Computed values

| Formula | Space group | Functional | Energy difference ΔE with respect to the Imma phase [meV per atom] |
|---|---|---|---|
| yttrium orthoaluminate | R-3c, No. 167 | PBE | 3.01 |